We ran r2SCAN+rVV10 on 3R-tantalum carbosulfide and found that its plasma frequency is 4.18 eV, its rms Fermi velocity is 6.15 ×10⁵ m/s, its resistivity times mean free path is 19.0 ×10⁻¹⁶ Ω m², its lowest plasma frequency is 1.55 eV, its highest plasma frequency is 4.99 eV and its resistivity times mean free path along best axis is 13.3 ×10⁻¹⁶ Ω m².

We ran r2SCAN meta-GGA on CsLiPdF<sub>6</sub> in P312, no. 149 and found that its quadrupole coupling size (Li) is 0.020 MHz, its highest NQR line (Li) is 0.010 MHz, its field gradient Vzz (F) is 21.2 ×10²¹ V/m² and its field gradient's asymmetry (F) is 0.12.

When Na<sub>3</sub>U<sub>2</sub>VSe<sub>6</sub> in C2/m, no. 12 is calculated with r2SCAN meta-GGA, the mean Bader charge (Na) is 0.86 e, the mean Bader charge (U) is 1.90 e, the mean Bader charge (V) is 1.27 e and the mean Bader charge (Se) is -1.28 e.

We ran r2SCAN meta-GGA on BaMg<sub>6</sub>Ag<sub>2</sub> in P4/mmm, no. 123 and found that its mean Bader charge (Ba) is 1.22 e, its mean Bader charge (Mg) is 0.45 e and its mean Bader charge (Ag) is -1.97 e.